With HSE06 on r2SCAN geometries, we obtain for an O atom (bonded to 1 In and 2 Ga; 2.55 Å from the defect) at an O vacancy holding one H (charge -1; as H on metal; the missing O was bonded to 1 In, 1 Ga and 1 Zn; nearest metals Zn at 1.5 Å, Ga at 1.9 Å, In at 2.2 Å, Zn at 2.7 Å and In at 3.1 Å) in amorphous InGaZnO4 of low density (5.24 g/cm³) (remark: such values missed their lab check; a learned potential made the glass; metals trap two of the electrons, and in HSE06 such forms are almost never as stable as charge +1) a ¹⁷O quadrupole coupling constant (C_Q) of 5.82 MHz.